compound; system; theory; remark; result
β-Si3N4(0001) (clean, reconstructed surface); one impact of a neutral 25 eV O atom, incident along the normal, aimed at a point 0.1 Å from the highest Si atom, on a line that passes 0.10 Å from Si 0.6 Å below the top and 1.66 Å from N at the top, slab at 0 K, depths below the host's highest atom, negative above it; r2SCAN molecular dynamics; one trajectory, not a mean; "depth of the projectile (at 0.5 fs) -2.81 Å; depth of the projectile (at 4.1 fs) -2.18 Å; depth of the projectile (at 7.7 fs) -1.55 Å; depth of the projectile (at 11.3 fs) -0.92 Å; depth of the projectile (at 14.9 fs) -0.42 Å; depth of the projectile (at 18.8 fs) -0.50 Å"
(111) surface of cubic bixbyite Y2O3, initially clean, following adsorption of 1.5 HBr nm⁻²; 1.94 nm² cell; HSE06//r2SCAN+rVV10; -; "highest occupied level of the slab's upper half (relative to vacuum) -6.99 eV; lowest unoccupied level of the slab's upper half (relative to vacuum) -1.64 eV"
Mo at the fcc Rh Σ9 (114)[1-10] symmetric tilt GB; one solute atom per 1.23 nm²; PBEsol; the same calculation in r2SCAN missed its lab check; segregation energy from a substitutional site in bulk Rh (negative if bound) (most stable site) -0.21 eV
an O vacancy with added 2 H near the interface of Al2O3 on GaN(0001); 1.1 Å into the amorphous Al2O3 from interface 1, the Ga face, (0001), of GaN against Al2O3; HSE06; "one site in one model; a metastable level; the passivant doesn't stay bonded at the defect; includes a wider rearrangement of the stack; this method missed its lab check"; transition level above valence band of GaN (+4/+3) 1.83 eV